Relaxed structures from a DFT study of La on Ca's site next to La on Ca's site in CaF2 (Fm-3m)

They can include metastable forms and reference structures, such as a clean host or a free molecule. Learned potentials proposed many of the starting structures, and made any amorphous part.

A periodic cell (Ca38F80La2, charge +1, net moment 1 μB), relaxed in r2SCAN:
120
Lattice="-5.4383 8.1575 8.1575 -8.1575 8.1575 -5.4383 -8.1575 -5.4383 8.1575" pbc="T T T"
La -8.158 8.159 -5.348
F -6.715 6.717 -4.061
Ca -8.159 5.415 -2.674
F -6.808 4.072 -1.351
F -4.121 4.115 -1.396
F -9.535 6.776 -1.344
F -6.78 6.782 -1.338
F -9.6 9.499 -1.278
Ca -2.843 2.787 -0.072
Ca -8.158 2.715 0.007
Ca -10.859 5.427 -0.007
Ca -5.456 5.446 0.012
Ca -8.156 8.112 0.024
Ca -10.931 10.878 0.049
F -1.597 1.447 1.271
F -12.222 4.083 1.344
F -12.194 6.835 1.324
F -6.825 1.357 1.354
F -4.145 1.36 1.352
F -9.513 4.079 1.36
F -6.802 4.078 1.36
F -4.093 4.095 1.355
F -9.508 6.79 1.367
F -6.797 6.795 1.379
F -12.251 9.527 1.37
F -9.514 9.519 1.364
F -12.246 12.249 1.369
Ca -8.157 0.01 2.718
Ca -2.78 -0.037 2.749
Ca -10.858 2.728 2.726
Ca -5.457 2.713 2.711
Ca -8.157 5.432 2.723
Ca -13.473 5.511 2.652
Ca -10.858 8.176 2.713
Ca -13.609 10.883 2.727
F -14.718 4.167 3.991
F -14.929 6.821 4.046
F -6.799 -1.352 4.075
F -4.094 -1.372 4.082
F -12.219 1.359 4.078
F -9.512 1.364 4.076
F -6.803 1.362 4.075
F -4.096 1.361 4.08
F -12.17 4.086 4.078
F -9.49 4.085 4.082
F -6.789 4.076 4.075
F -4.077 4.076 4.074
F -12.218 6.821 4.073
F -9.518 6.803 4.073
F -6.799 6.797 4.096
F -14.956 9.509 4.076
F -12.235 9.525 4.072
F -9.518 9.524 4.071
F -14.96 12.222 4.083
F -12.24 12.232 4.077
F -15.035 14.869 4.093
Ca -8.157 -2.683 5.402
Ca -10.868 0.011 5.423
Ca -5.447 0.016 5.428
Ca -8.158 2.721 5.428
La -16.315 5.348 5.437
Ca -10.866 5.439 5.438
Ca -5.447 5.407 5.41
Ca -13.561 8.191 5.438
Ca -8.192 8.158 5.405
Ca -16.309 10.864 5.436
Ca -10.895 10.883 5.42
Ca -13.535 2.69 5.476
F -6.771 -4.044 6.776
F -9.528 -1.353 6.789
F -6.787 -1.35 6.792
F -12.221 1.356 6.811
F -9.516 1.363 6.791
F -6.8 1.37 6.791
F -12.221 4.082 6.81
F -9.528 4.063 6.794
F -6.805 4.083 6.795
F -17.699 6.798 6.819
F -14.933 6.795 6.82
F -12.24 6.798 6.797
F -9.514 6.799 6.798
F -6.821 6.776 6.801
F -17.672 9.501 6.796
F -14.954 9.5 6.799
F -12.235 9.523 6.793
F -9.535 9.523 6.775
F -17.665 12.226 6.791
F -14.956 12.217 6.801
F -14.876 4.065 6.885
Ca -8.158 0.036 8.122
Ca -19.001 10.879 8.127
Ca -10.877 2.71 8.165
Ca -13.54 5.443 8.216
Ca -8.214 5.38 8.153
Ca -16.306 8.186 8.189
Ca -10.888 8.158 8.157
F -9.545 -1.337 9.483
F -12.246 1.366 9.527
F -9.519 1.35 9.517
F -14.951 4.075 9.532
F -12.227 4.073 9.537
F -9.526 4.059 9.523
F -17.665 6.789 9.504
F -14.949 6.801 9.513
F -12.225 6.802 9.533
F -9.533 6.786 9.514
F -20.37 9.496 9.517
F -17.677 9.522 9.521
F -14.964 9.521 9.52
Ca -10.91 0.031 10.875
Ca -13.602 2.722 10.89
Ca -16.302 5.431 10.871
Ca -10.876 5.431 10.886
Ca -18.98 8.109 10.875
F -14.955 4.081 12.245
F -12.234 4.079 12.246
F -17.66 6.788 12.227
F -14.953 6.805 12.226
F -12.239 1.362 12.252
F -14.982 4.111 14.932

A periodic cell (Ca38F80La2, net moment 2 μB), relaxed in r2SCAN:
120
Lattice="-5.4383 8.1575 8.1575 -8.1575 8.1575 -5.4383 -8.1575 -5.4383 8.1575" pbc="T T T"
F -6.718 6.723 -4.03
Ca -8.158 5.432 -2.687
F -6.811 4.067 -1.351
F -4.12 4.104 -1.392
F -9.54 6.762 -1.326
F -6.775 6.765 -1.323
F -9.597 9.469 -1.284
Ca -2.813 2.776 -0.06
Ca -10.864 5.42 0.005
Ca -5.451 5.433 0.019
Ca -8.157 8.126 0.007
Ca -10.909 10.88 0.022
F -12.206 4.076 1.349
F -12.196 6.831 1.334
F -6.88 1.357 1.357
F -4.268 1.359 1.359
F -1.817 1.358 1.358
F -9.505 4.077 1.361
F -6.81 4.078 1.362
F -4.109 4.09 1.363
F -9.504 6.789 1.372
F -6.793 6.796 1.378
F -12.243 9.528 1.368
F -9.514 9.517 1.368
F -12.239 12.25 1.369
Ca -10.844 2.719 2.72
Ca -5.471 2.719 2.719
Ca -8.145 5.438 2.727
Ca -13.502 5.499 2.663
Ca -10.859 8.171 2.714
Ca -13.603 10.885 2.727
Ca -2.813 -0.06 2.776
La -16.313 2.868 2.868
F -14.878 6.871 4.03
F -6.811 -1.351 4.067
F -4.12 -1.393 4.105
F -12.206 1.349 4.076
F -9.505 1.36 4.077
F -6.81 1.361 4.078
F -4.109 1.363 4.09
F -14.498 4.08 4.08
F -12.048 4.08 4.08
F -9.436 4.082 4.082
F -6.773 4.091 4.091
F -4.087 4.084 4.084
F -12.2 6.815 4.075
F -9.507 6.804 4.074
F -6.794 6.805 4.094
F -14.955 9.526 4.074
F -12.233 9.522 4.072
F -9.521 9.525 4.074
F -14.956 12.227 4.084
F -12.24 12.228 4.079
F -15.033 14.882 4.128
La -16.317 5.29 5.29
Ca -8.158 -2.687 5.432
Ca -10.864 0.005 5.42
Ca -5.451 0.018 5.434
Ca -8.145 2.727 5.438
Ca -10.845 5.438 5.438
Ca -5.44 5.445 5.445
Ca -13.567 8.178 5.435
Ca -8.186 8.161 5.418
Ca -16.308 10.868 5.431
Ca -10.894 10.882 5.425
Ca -13.502 2.663 5.499
F -6.718 -4.03 6.723
F -9.54 -1.326 6.762
F -6.775 -1.323 6.765
F -12.196 1.334 6.831
F -9.504 1.372 6.789
F -6.793 1.378 6.796
F -12.2 4.074 6.815
F -9.507 4.074 6.804
F -6.794 4.094 6.805
F -17.713 6.792 6.792
F -14.922 6.79 6.79
F -12.234 6.791 6.791
F -9.519 6.805 6.806
F -6.832 6.806 6.806
F -17.672 9.503 6.789
F -14.959 9.502 6.791
F -12.247 9.522 6.792
F -9.554 9.521 6.781
F -17.668 12.225 6.79
F -14.96 12.218 6.8
F -14.878 4.03 6.871
Ca -8.157 0.007 8.126
Ca -19.002 10.873 8.136
Ca -10.859 2.714 8.171
Ca -13.567 5.435 8.178
Ca -8.186 5.418 8.161
Ca -16.314 8.151 8.151
Ca -10.908 8.158 8.158
Ca -13.609 10.869 8.158
F -9.597 -1.284 9.469
F -12.243 1.368 9.529
F -9.514 1.368 9.517
F -14.955 4.074 9.526
F -12.233 4.071 9.522
F -9.521 4.074 9.525
F -17.672 6.789 9.503
F -14.959 6.791 9.502
F -12.247 6.792 9.522
F -9.554 6.781 9.522
F -20.356 9.523 9.523
F -17.666 9.512 9.512
F -14.981 9.505 9.505
Ca -10.909 0.021 10.881
Ca -13.603 2.727 10.885
Ca -16.308 5.431 10.868
Ca -10.894 5.425 10.882
Ca -19.002 8.136 10.873
Ca -13.609 8.158 10.869
F -14.956 4.084 12.227
F -12.24 4.079 12.228
F -17.668 6.79 12.225
F -14.96 6.8 12.218
F -12.239 1.368 12.25
F -15.033 4.127 14.882

A periodic cell (Ca78F160La2, charge +2), relaxed in r2SCAN:
240
Lattice="10.8766 10.8766 5.4383 5.4383 -10.8766 -10.8766 -10.8766 10.8766 -5.4383" pbc="T T T"
F -4.058 1.36 -14.966
Ca -5.362 2.717 -13.657
Ca 0.002 -2.721 -13.591
Ca -2.704 -0.004 -13.6
Ca -0.015 2.715 -13.592
F -6.784 4.091 -12.256
F 1.364 -4.077 -12.227
F -1.355 -1.36 -12.237
F 1.357 -1.356 -12.237
F -4.085 1.353 -12.236
F -1.371 1.364 -12.236
F 1.352 1.365 -12.241
F -4.096 4.083 -12.235
F -1.376 4.077 -12.233
F 1.334 4.077 -12.223
F 1.338 6.797 -12.226
Ca 2.727 -2.703 -10.899
Ca -0.005 0.017 -10.888
Ca 5.43 -0.017 -10.854
Ca -2.72 2.721 -10.871
Ca 2.69 2.716 -10.851
Ca -0.026 5.436 -10.858
Ca 5.426 5.441 -10.863
Ca -5.378 5.496 -10.872
Ca 2.707 8.146 -10.879
F 4.1 -6.796 -9.514
F 6.822 -6.796 -9.529
F 1.365 -4.064 -9.516
F 4.099 -4.065 -9.539
F 6.804 -4.084 -9.512
F 4.074 -1.362 -9.511
F 6.799 -1.363 -9.516
F -1.362 -1.347 -9.53
F 1.363 -1.343 -9.531
F -4.09 1.355 -9.509
F -1.37 1.363 -9.515
F 1.347 1.361 -9.512
F 4.07 1.359 -9.517
F 6.792 1.358 -9.526
F -4.101 4.082 -9.506
F -1.38 4.078 -9.508
F 1.342 4.079 -9.512
F 4.067 4.079 -9.527
F 6.792 4.08 -9.535
F -6.809 6.79 -9.507
F -4.078 6.81 -9.509
F -1.371 6.799 -9.511
F 1.35 6.795 -9.518
F 4.072 6.795 -9.528
F 6.795 6.797 -9.527
F -1.355 9.518 -9.517
F 1.355 9.503 -9.53
F 4.082 9.504 -9.53
F 6.795 9.523 -9.509
Ca 2.774 -5.387 -8.262
Ca 8.172 -5.435 -8.161
Ca 5.456 -2.704 -8.165
Ca 10.86 -2.715 -8.153
Ca -0.001 -2.647 -8.222
Ca -2.712 0.01 -8.154
Ca 2.72 0.014 -8.158
Ca 8.154 0.002 -8.161
Ca 5.428 2.721 -8.165
Ca 10.878 2.722 -8.153
Ca 2.706 5.436 -8.158
Ca 8.155 5.436 -8.162
Ca -0.009 8.143 -8.16
Ca 5.442 8.142 -8.166
Ca 2.724 10.805 -8.22
Ca -0.008 2.721 -8.146
Ca -2.712 5.442 -8.14
Ca -5.425 8.172 -8.142
F 1.373 -4.066 -6.82
F 4.071 -4.087 -6.801
F 6.801 -4.068 -6.797
F 9.51 -4.077 -6.794
F 1.362 -1.375 -6.799
F 4.089 -1.355 -6.8
F 6.8 -1.355 -6.797
F 9.514 -1.359 -6.802
F 12.238 -1.366 -6.805
F -1.36 1.353 -6.789
F 1.356 1.351 -6.796
F 4.077 1.361 -6.8
F 6.793 1.362 -6.811
F 9.517 1.358 -6.808
F 12.238 1.361 -6.788
F -4.067 4.081 -6.773
F -1.361 4.077 -6.787
F 1.355 4.079 -6.797
F 4.07 4.079 -6.81
F 6.791 4.079 -6.816
F 9.517 4.08 -6.797
F 12.241 4.078 -6.78
F -6.786 6.811 -6.769
F -4.084 6.793 -6.791
F -1.362 6.798 -6.792
F 1.356 6.806 -6.798
F 4.072 6.804 -6.809
F 6.798 6.794 -6.807
F 9.52 6.793 -6.793
F -9.514 9.531 -6.785
F -6.803 9.516 -6.797
F -4.079 9.515 -6.796
F -1.373 9.512 -6.8
F 1.355 9.533 -6.803
F 4.085 9.522 -6.801
F 6.814 9.5 -6.803
F -1.349 12.244 -6.807
F 1.348 12.223 -6.821
F 4.119 12.197 -6.821
Ca 10.871 -0.017 -5.464
Ca 8.139 2.715 -5.473
Ca 13.607 2.716 -5.451
Ca 5.418 5.436 -5.464
Ca 10.876 5.441 -5.456
Ca 8.168 8.145 -5.455
Ca 2.776 -2.656 -5.436
Ca 8.165 -2.707 -5.437
Ca 0.002 0.008 -5.434
Ca 5.448 0.016 -5.444
Ca -2.7 2.722 -5.412
Ca 2.715 2.721 -5.443
Ca -5.421 5.442 -5.404
Ca 0.003 5.437 -5.434
Ca -2.73 8.141 -5.432
Ca 2.716 8.149 -5.443
Ca -8.153 8.174 -5.412
Ca -0.058 10.813 -5.44
Ca 5.512 10.8 -5.438
Ca -5.447 10.864 -5.439
Ca -2.781 13.538 -5.443
La 2.774 13.54 -5.436
F 1.363 -1.376 -4.073
F 4.091 -1.354 -4.076
F 6.797 -1.357 -4.08
F 9.504 1.346 -4.107
F 12.238 1.344 -4.079
F -1.354 1.353 -4.067
F 1.362 1.351 -4.078
F 4.08 1.359 -4.084
F 6.802 1.364 -4.085
F 14.961 1.36 -4.06
F -4.073 4.079 -4.06
F -1.352 4.078 -4.066
F 1.363 4.078 -4.079
F 4.079 4.08 -4.089
F 6.785 4.077 -4.103
F 9.505 4.076 -4.084
F 12.241 4.079 -4.058
F -6.799 6.799 -4.068
F -4.076 6.795 -4.065
F -1.359 6.797 -4.076
F 1.362 6.806 -4.08
F 4.078 6.804 -4.088
F 6.785 6.797 -4.099
F 9.521 6.797 -4.068
F -6.796 9.517 -4.075
F -4.083 9.512 -4.079
F -1.371 9.512 -4.076
F 1.356 9.533 -4.077
F 4.082 9.523 -4.076
F 6.817 9.498 -4.073
F -6.792 12.234 -4.082
F -4.083 12.226 -4.079
F -1.353 12.244 -4.075
F 1.345 12.223 -4.056
F -1.374 14.943 -4.059
F -4.063 14.95 -4.079
F 4.088 14.968 -4.051
F 4.116 12.197 -4.05
F 1.357 14.955 -4.045
Ca 10.828 2.668 -2.827
Ca 8.088 5.44 -2.791
Ca 2.727 0.014 -2.717
Ca 8.143 -0.015 -2.734
Ca 0.012 2.721 -2.718
Ca 5.43 2.715 -2.736
Ca -2.71 5.436 -2.711
Ca 2.725 5.436 -2.73
Ca -0.002 8.143 -2.718
Ca 5.43 8.148 -2.723
Ca 2.719 10.805 -2.654
Ca -2.738 10.862 -2.712
Ca -2.797 16.317 -2.657
Ca -0.056 13.544 -2.615
Ca 5.506 13.594 -2.647
Ca 2.767 16.366 -2.61
F 6.796 1.347 -1.367
F 1.368 1.363 -1.359
F 4.089 1.358 -1.365
F 1.376 4.078 -1.365
F 4.098 4.079 -1.368
F 6.818 4.075 -1.37
F 9.507 4.066 -1.387
F 12.238 4.079 -1.393
F -1.353 6.798 -1.359
F 1.371 6.796 -1.364
F 4.088 6.794 -1.361
F 6.808 6.803 -1.367
F 9.479 6.837 -1.388
F -1.357 9.519 -1.365
F 6.777 9.536 -1.365
F 9.513 9.51 -1.361
F 1.353 12.221 -1.361
F 4.074 12.237 -1.37
F -1.383 14.953 -1.362
F 1.354 14.955 -1.38
F 4.09 14.958 -1.354
F -1.367 17.674 -1.377
F 1.356 17.69 -1.359
F -1.354 1.362 -1.348
F -1.35 4.078 -1.349
F 1.355 9.501 -1.345
F 4.08 9.504 -1.346
F -1.381 12.222 -1.337
F 6.809 12.237 -1.339
Ca 0.01 0.012 0.003
Ca 2.744 2.721 -0.019
Ca 0.027 5.442 -0.025
Ca 5.438 5.436 -0.005
La 10.82 5.494 -0.002
Ca 2.723 8.14 0.012
Ca 8.083 8.234 0
Ca 5.427 10.889 0.017
Ca 2.718 13.593 0.018
F 4.094 4.08 1.357
F 4.088 6.793 1.36
F 6.803 6.804 1.36
F 9.476 6.837 1.383
F 12.246 6.81 1.383
F 4.073 9.517 1.361
F 6.781 9.534 1.365
F 9.51 9.512 1.364
F 4.074 12.241 1.355
F 6.797 12.24 1.369
F 4.078 14.954 1.359
Ca 8.153 10.892 2.729
Ca 10.87 8.229 2.783
F 9.512 9.53 4.092

A periodic cell (Ca78F160La2, charge +1, net moment 1 μB), relaxed in r2SCAN:
240
Lattice="10.8766 10.8766 5.4383 5.4383 -10.8766 -10.8766 -10.8766 10.8766 -5.4383" pbc="T T T"
F -3.841 1.448 -15.043
Ca -2.652 -0.037 -13.556
La -5.44 2.63 -13.597
F 1.363 -4.072 -12.234
F -1.339 -1.368 -12.221
F 1.365 -1.357 -12.231
F -3.999 1.343 -12.152
F -1.34 1.359 -12.223
F 1.366 1.359 -12.228
F -6.822 4.077 -12.214
F -4.057 4.076 -12.213
F -1.364 4.077 -12.234
F 1.36 4.078 -12.231
F 1.343 6.784 -12.244
Ca 2.719 -2.709 -10.877
Ca 0.019 -0.002 -10.861
Ca 5.437 0 -10.874
Ca 2.721 2.716 -10.868
Ca -0.004 5.428 -10.872
Ca 5.435 5.431 -10.869
Ca 2.66 8.097 -10.882
Ca -2.663 2.721 -10.813
Ca -5.44 5.47 -10.839
La 5.438 10.877 -10.786
F 4.051 -6.773 -9.552
F 6.825 -6.773 -9.55
F 1.35 -4.066 -9.518
F 4.076 -4.082 -9.52
F 6.801 -4.082 -9.521
F -1.36 -1.356 -9.509
F 1.363 -1.359 -9.507
F 4.08 -1.365 -9.514
F 6.796 -1.366 -9.518
F -4.077 1.354 -9.506
F -1.345 1.356 -9.496
F 1.365 1.359 -9.506
F 4.079 1.354 -9.514
F 6.796 1.355 -9.519
F -4.077 4.081 -9.52
F -1.347 4.081 -9.498
F 1.36 4.074 -9.513
F 4.078 4.073 -9.515
F 6.795 4.073 -9.518
F -6.801 6.804 -9.51
F -4.081 6.802 -9.512
F -1.369 6.793 -9.521
F 1.343 6.783 -9.514
F 4.074 6.786 -9.513
F 6.797 6.787 -9.514
F 3.995 9.433 -9.501
F 6.879 9.434 -9.499
F -1.369 9.513 -9.519
F 1.336 9.508 -9.52
Ca 2.68 -5.4 -8.16
Ca 8.194 -5.401 -8.158
Ca -0.005 -2.707 -8.151
Ca 5.439 -2.72 -8.16
Ca 2.725 -0.002 -8.152
Ca 8.152 -0.002 -8.164
Ca 5.438 2.713 -8.16
Ca 2.719 5.427 -8.153
Ca 8.151 5.429 -8.157
Ca -0.021 8.149 -8.156
Ca -5.429 8.163 -8.155
Ca 0.015 2.716 -8.139
Ca -2.718 5.441 -8.149
Ca 5.436 8.128 -8.105
Ca 2.649 10.84 -8.122
F 1.354 -4.072 -6.796
F 4.076 -4.094 -6.796
F 6.797 -4.095 -6.797
F 9.519 -4.074 -6.797
F 1.36 -1.358 -6.786
F 4.08 -1.371 -6.797
F 6.798 -1.371 -6.802
F 9.513 -1.362 -6.802
F 12.237 -1.358 -6.8
F -1.356 1.359 -6.788
F 1.364 1.356 -6.787
F 4.081 1.353 -6.798
F 6.798 1.352 -6.803
F 9.511 1.36 -6.807
F 12.216 1.367 -6.822
F -4.078 4.076 -6.807
F -1.358 4.079 -6.795
F 1.362 4.078 -6.792
F 4.079 4.073 -6.799
F 6.791 4.073 -6.8
F 9.504 4.079 -6.803
F 12.19 4.115 -6.838
F -6.783 6.784 -6.805
F -4.077 6.798 -6.798
F -1.364 6.798 -6.799
F 1.357 6.797 -6.803
F 4.075 6.785 -6.787
F 6.798 6.787 -6.787
F 9.511 6.802 -6.802
F -9.494 9.494 -6.794
F -6.799 9.517 -6.797
F -4.081 9.516 -6.799
F -1.369 9.517 -6.799
F 1.335 9.507 -6.79
F 4.053 9.495 -6.777
F 6.819 9.495 -6.774
F -1.367 12.235 -6.798
F 1.337 12.237 -6.791
F 3.995 12.219 -6.716
Ca 5.446 -0.003 -5.451
Ca 13.466 2.791 -5.512
Ca 2.72 -2.717 -5.44
Ca 8.156 -2.716 -5.438
Ca 0.002 0.002 -5.433
Ca 10.851 -0.001 -5.442
Ca -2.721 2.721 -5.448
Ca 2.728 2.719 -5.444
Ca 8.153 2.717 -5.447
Ca -5.429 5.424 -5.444
Ca -0.001 5.446 -5.447
Ca 5.439 5.428 -5.435
Ca 10.849 5.461 -5.445
Ca -8.099 8.097 -5.441
Ca 2.706 8.146 -5.428
Ca 8.164 8.147 -5.421
Ca -2.72 8.161 -5.44
Ca 5.436 10.825 -5.409
Ca -5.414 10.876 -5.436
Ca -0.02 10.875 -5.43
Ca -2.715 13.596 -5.437
Ca 2.658 13.599 -5.38
F 14.716 1.449 -4.168
F 1.362 -1.362 -4.062
F 4.084 -1.361 -4.084
F 6.795 -1.361 -4.081
F -1.362 1.364 -4.074
F 1.362 1.362 -4.072
F 4.086 1.358 -4.088
F 6.793 1.356 -4.088
F 9.489 1.36 -4.083
F 12.166 1.363 -4.085
F -4.077 4.076 -4.09
F -1.361 4.089 -4.087
F 1.363 4.088 -4.086
F 4.08 4.074 -4.083
F 6.804 4.079 -4.083
F 9.512 4.083 -4.085
F 12.216 4.102 -4.088
F -6.783 6.782 -4.075
F -4.078 6.799 -4.085
F -1.358 6.804 -4.085
F 1.355 6.799 -4.079
F 4.081 6.797 -4.079
F 6.797 6.793 -4.073
F 9.517 6.803 -4.072
F -6.778 9.509 -4.077
F -4.072 9.516 -4.075
F -1.363 9.519 -4.078
F 1.357 9.521 -4.08
F 4.075 9.507 -4.069
F 6.799 9.508 -4.066
F -6.729 12.24 -4.079
F -4.052 12.238 -4.076
F -1.356 12.239 -4.074
F 1.345 12.235 -4.065
F 4.076 12.232 -4.071
F -4.075 14.96 -4.08
F -1.362 14.956 -4.078
F 1.342 14.962 -4.065
F 4.072 14.957 -4.083
Ca 2.758 0.001 -2.756
Ca 0.001 2.759 -2.761
Ca 8.152 0 -2.722
Ca 5.468 2.722 -2.742
Ca 10.851 2.719 -2.721
Ca 8.16 5.439 -2.719
Ca -2.725 5.458 -2.741
Ca 2.729 5.457 -2.737
Ca -5.422 8.152 -2.715
Ca -0.002 8.171 -2.726
Ca 5.439 8.153 -2.712
Ca -2.714 10.879 -2.714
Ca 2.714 10.875 -2.712
Ca 8.158 10.874 -2.707
Ca -5.415 13.594 -2.713
Ca -0.015 13.595 -2.703
Ca 5.436 13.589 -2.717
Ca -2.721 16.306 -2.721
Ca 2.717 16.309 -2.714
F -1.387 1.394 -1.384
F 1.387 1.393 -1.383
F 4.098 1.366 -1.379
F 6.8 1.362 -1.363
F -1.373 4.089 -1.37
F 1.374 4.088 -1.368
F 4.126 4.115 -1.393
F 6.812 4.081 -1.36
F 9.52 4.082 -1.36
F 12.237 4.08 -1.362
F -1.362 6.807 -1.37
F 1.362 6.807 -1.37
F 4.08 6.805 -1.355
F 6.806 6.803 -1.359
F 9.517 6.801 -1.359
F -1.357 9.519 -1.358
F 1.359 9.519 -1.359
F 4.078 9.519 -1.361
F 6.798 9.517 -1.356
F -1.361 12.237 -1.353
F 1.355 12.237 -1.358
F 4.075 12.236 -1.362
F 6.797 12.236 -1.359
F -1.365 14.959 -1.355
F 1.356 14.959 -1.358
F 4.077 14.951 -1.366
F -1.365 17.677 -1.361
F 1.363 17.677 -1.36
F 9.519 9.521 -1.346
Ca 2.849 2.79 -0.069
Ca 10.866 5.436 -0.005
Ca 0 5.482 -0.039
Ca 5.468 5.461 -0.004
Ca 2.721 8.168 -0.004
Ca 8.159 8.16 -0.003
Ca 5.428 10.878 -0.011
Ca 2.71 13.593 -0.005
F 6.789 12.239 1.348
F 4.072 14.955 1.348
F 4.099 4.101 1.356
F 4.087 6.809 1.357
F 6.807 6.808 1.363
F 9.518 6.794 1.356
F 12.238 6.792 1.353
F 4.078 9.52 1.357
F 6.793 9.521 1.353
F 9.517 9.517 1.376
F 4.07 12.234 1.35
Ca 10.877 8.119 2.689
Ca 5.435 8.166 2.713
Ca 8.119 10.879 2.68
Ca 5.407 13.599 2.691
F 9.494 9.494 4.081
